Simulation summary

niobium titanium vanadium oxide (Nb2TiVO8) (Imm2, orthorhombic), F_O defect (site 1 of 4), 1 of 24 replaced | PBEsol | electronic DOS in a window of about ±0.4 eV centered on the Fermi energy 0.479 states/eV per atom | spin polarization near the Fermi level 34.94 % | net spin magnetisation per cell 9.112 μB | largest local magnetic moment (spin contribution) 1.565 μB
Co-Pd-Ni compound Co4Pd3Ni3 (P3m1, trigonal) | LDA (remark: doubtful) | electronic DOS in a window of about ±0.4 eV centered on the Fermi energy 1.880 states/eV per atom | spin polarization near the Fermi level -0.28 % | largest local magnetic moment (spin contribution) 1.794 μB
Pt2Se3Te (P3m1, trigonal) | HISS | electronic DOS in a window of about ±0.4 eV centered on the Fermi energy 0.194 states/eV per atom
HfZrIr4Zn2 (P4/mmm), neutral Zr vacancy, 32-atom cell | HSE03 | electronic DOS in a window of about ±0.4 eV centered on the Fermi energy 0.260 states/eV per atom
L12 AuCu3, Nb_Cu defect, 1 of 24 replaced | HSE06 | electronic DOS in a window of about ±0.4 eV centered on the Fermi energy 0.309 states/eV per atom
Ag14InSn (P4/mmm), neutral In-on-Ag antisite (site 2 of 5), 32-atom cell | LDA | electronic DOS in a window of about ±0.4 eV centered on the Fermi energy 0.296 states/eV per atom
hafnium indium carbide (Hf2InC) (R3m, rhombohedral), Ti_Hf defect (site 1 of 2), 1 of 14 replaced | r2SCAN | electronic DOS in a window of about ±0.4 eV centered on the Fermi energy 0.279 states/eV per atom
Rh-In-Bi compound RhInBi (F-43m, cubic), Ir_Rh defect, 1 of 8 replaced | PBEsol | electronic DOS in a window of about ±0.4 eV centered on the Fermi energy 0.447 states/eV per atom
Y-Cr-Co-Al compound Y2CrCo2Al (C2/m, monoclinic) | PBEsol+SOC | electronic DOS in a window of about ±0.4 eV centered on the Fermi energy 1.178 states/eV per atom | largest local magnetic moment (spin contribution) 1.962 μB | largest absolute orbital contribution to an atom's magnetic moment 0.009 μB
D022 VPd3, Nb_V defect, 1 of 8 replaced | PBEsol (remark: doubtful) | electronic DOS in a window of about ±0.4 eV centered on the Fermi energy 0.827 states/eV per atom | spin polarization near the Fermi level 11.50 % | net spin magnetisation per cell 2.064 μB | largest local magnetic moment (spin contribution) 0.912 μB
Hf3TiC2N2 (P4/mmm, tetragonal), neutral C_N defect, calculated in a cell of 32 atoms | PBEsol | electronic DOS in a window of about ±0.4 eV centered on the Fermi energy 0.247 states/eV per atom
Y-Rh-Pt compound Y4Rh3Pt (P4/mmm, tetragonal), neutral Vac_Rh defect (site 2 of 3), calculated in a cell of 32 atoms | PBEsol | electronic DOS in a window of about ±0.4 eV centered on the Fermi energy 0.515 states/eV per atom
Ca-Zn-Ga-Al compound Ca2ZnGa4Al3 (C222, orthorhombic), Sn_Ga defect (site 2 of 3), 1 of 12 replaced | r²SCAN+SOC | electronic DOS in a window of about ±0.4 eV centered on the Fermi energy 0.206 states/eV per atom
TiMo3Se2Te6 (P3m1), S substituting for Te (site 1 of 6), 1 in 18 | HISS | electronic DOS in a window of about ±0.4 eV centered on the Fermi energy 0.114 states/eV per atom
yttrium gallium antimonide (YGa2Sb) (P4/mmm, tetragonal), Al_Sb defect, 1 of 8 replaced | PBEsol | electronic DOS in a window of about ±0.4 eV centered on the Fermi energy 0.392 states/eV per atom
Sc-Ir-Ni compound Sc2IrNi3 (R-3m, rhombohedral) | r2SCAN | electronic DOS in a window of about ±0.4 eV centered on the Fermi energy 0.852 states/eV per atom